Computed values

r²SCAN predicts that inverse perovskite InDy3N has an absorption of a small sphere in water (400 to 700 nm) of 15 μm²/μm³ and an absorption of a small sphere in water (700 to 1350 nm) of 1.8 μm²/μm³.
r²SCAN predicts that ZrTiMn2 [P4/mmm] has an absorption of a small sphere in water (400 to 700 nm) of 17 μm²/μm³ and an absorption of a small sphere in water (700 to 1350 nm) of 7.5 μm²/μm³.
r²SCAN gives ZnPt$_{4}$Y$_{2}$Ge$_{3}$ [#115] an absorption of a small sphere in water (400 to 700 nm) of 22 μm²/μm³ and an absorption of a small sphere in water (700 to 1350 nm) of 7.1 μm²/μm³.
r²SCAN predicts that Sc4Ru3Ag [P4/mmm] has an absorption of a small sphere in water (400 to 700 nm) of 16 μm²/μm³ and an absorption of a small sphere in water (700 to 1350 nm) of 6.1 μm²/μm³.